## C9H17NO3 (P-1)
HSE results
calculated band gap: 6.2 eV

## RuCoLi4O6 (C2)
HSE results
calculated band gap: 2.8 eV

## RbLiZrS3 (P21/m)
HSE results
calculated band gap: 2.4 eV

## PtCdLa2O6 (P2_1/c)
HSE results
calculated band gap: 3.3 eV

## EuHF10B2 (P2_1/m)
HSE results
calculated band gap: 4.6 eV

## ULiNaS3 (P2_1/m)
HSE results
calculated band gap: 2.5 eV

## CoLa3Si3 (C2/m)
HSE results
calculated band gap: 0.0 eV

## Ba3ZnNp2O9 (P-3m1)
HSE results
calculated band gap: 2.6 eV

## CaScAgAu (F-43m)
r²SCAN results
calculated band gap: 0.0 eV

## Ag2PdBa6 (P2_1/c)
r²SCAN results
calculated band gap: 0.0 eV

## KNa3Ag2P2 (Pm)
HSE results
calculated band gap: 1.3 eV

## C32H22F10N2O6 (P-1)
HSE results
calculated band gap: 3.5 eV

## Pu3HgK2O12 (C2/m)
HSE results
calculated band gap: 2.7 eV

## AuCrS2 (R3m)
HSE results
calculated band gap: 1.8 eV

## C20H16N2O2 (P-1)
r²SCAN+rVV10 results
calculated band gap: 2.3 eV

## OsTlBr6 (C2/c)
HSE results
calculated band gap: 1.1 eV

## VSrBaF6 (P-31c)
HSE results
calculated band gap: 3.0 eV

## CuYS2 (P2_1/c)
HSE results
calculated band gap: 2.2 eV

## AlGaIn2Se6 (C2/c)
HSE results
calculated band gap: 1.4 eV

## LaSbS (P4/nmm)
HSE results
calculated band gap: 0.0 eV

## Al2P2Se6 (R3)
HSE results
calculated band gap: 1.1 eV

## RhTlK2Cl6 (R-3)
HSE results
calculated band gap: 2.9 eV

## gadolinium ferroborate (GdFe3(BO3)4) (P3_121)
HSE results
calculated band gap: 3.8 eV

## In2SrBa2Sb4 (C2/m)
r²SCAN+rVV10 results
calculated band gap: 0.0 eV